Calculated properties

* fluorosilicate glass (SiOF) with 7 atomic percent fluorine (model composition Si36F8O68), one HF molecule, at one cell's lowest site, centred 2.65 Å from the nearest atom of the undisturbed glass, closest contact H to O 1.71 Å: r2SCAN+rVV10 (remark: not checked against measurements; the glass is a bond-switching model) solution energy (from the free gas, negative if bound) -0.51 eV, zero-point correction to the solution energy 0.07 eV
* TiN [Fm-3m], O trapped at a vacancy of Ti, O next to 3 Ti and 4 N, including the vacancy's formation, O taken from O2 gas, removed Ti referred to the pure element: PBEsol on rescaled r2SCAN geometries (remark: not checked against measurements) solution energy (without zero-point energy) 5.00 eV, solution energy (with zero-point energy from r2SCAN) 5.06 eV
* an extra Ta atom in amorphous TiN, relaxed from the largest voids, mean over sites: RPBE on r2SCAN geometries (remark: not checked against measurements; a learned potential made the glass) solution energy (against bulk Ta) 0.05 eV
* NiSi [Pnma, no. 62], Cl at a vacancy trap on the Si sublattice, Cl next to 6 Ni, including the vacancy's formation, Cl taken from HCl with release of H2, removed Si referred to the pure element: r2SCAN+rVV10 on rescaled r2SCAN geometries (remark: not checked against measurements) solution energy (without zero-point energy) 3.29 eV, solution energy (with zero-point energy from r2SCAN) 3.28 eV